First-principles data

ScTaO4 (#119); MACE-MPA-0+D3(BJ) (machine-learned potential); bulk modulus B 172 GPa